DFT results

- orthorhombic VTlO3 (No. 57): HSE06 cell volume per atom 17.6 Å³/atom
- monoclinic WGe2 (No. 12): r2SCAN calculated bandgap energy 0.00 eV
- trigonal PtIr2 (No. 164): r2SCAN incompressibility 336 GPa
- 2H-MoTe2 (P63/mmc): DD-r2SCANH with spin-orbit coupling energy by which the lowest direct gap exceeds the band gap with the DD-r2SCANH functional 0.11 eV
- triclinic GaMnO3 (No. 2): HSE06 calculated minimum direct band gap 3.60 eV
- tetragonal Li4Na2SbAs (No. 141): HSE06 cell volume per atom 18.0 Å³/atom
- orthorhombic GeTeSe (No. 24): r2SCAN electronic dielectric permittivity εel (r2SCAN meta-GGA) 8.56
- rhombohedral LaSr4SbTe2Se2 (No. 160): G₀W₀@r2SCAN (with r2SCAN's spin-orbit coupling added) calculated direct QP gap (G₀W₀+SOC) 1.95 eV, lowest direct bandgap relative to the fundamental bandgap (one-shot GW with spin-orbit interaction) 0.49 eV